First-principles data

Within GGA-PBE, ordered Mg0.25Zn0.75O (space group P3m1, no. 156) (remark: doubtful) is found to have a mean high-frequency relative permittivity of 4.431. K2TaBiO6 (space group Fm-3m) (on the lattice of K2TaNbO6) was studied in LDA, where its mean high-frequency relative permittivity equals 5.082, its directionally averaged long-wavelength refractive index equals 2.254 and its n_e − n_o equals 0.000. Within LDA, ZB indium phosphide (remark: doubtful) is found to have a mean high-frequency relative permittivity of 12.49 and a directionally averaged long-wavelength refractive index of 3.534. Measurements on it find an electronic permittivity of 9.5 (zincblende, 298 K) and a refractive index of 3.29 (at 1000 nm). La2S2Te (space group I4/mmm) was studied in GGA-PBEsol (remark: doubtful), where its mean high-frequency relative permittivity equals 9.427 and its directionally averaged long-wavelength refractive index equals 3.070.